Mo(110)-(2×1) with 0.5 ML of O in threefold hollow sites, W atom (in C5O5W; bonded to 5 C, and to O of the surface) of reacted W(CO)6 (split into C5O5W (on Mo and O) and CO (on Mo)), adsorbate coverage of 0.89 per nm²; r2SCAN+rVV10 (remark: other products may be lower); shortest bond length W-C 1.99 Å; longest bond length W-C 2.09 Å; bond length W-O (to the surface) 2.18 Å; height above the adsorbate-free surface's top heavy atom 1.9 Å